Calculated properties

We ran MACE-MPA-0 (machine-learned potential) on a (1 1 0)-oriented Pd4P surface (space group I41/a, #88) (5.4-Å-thick slab) and found that its surface energy is 1.19 J/m2.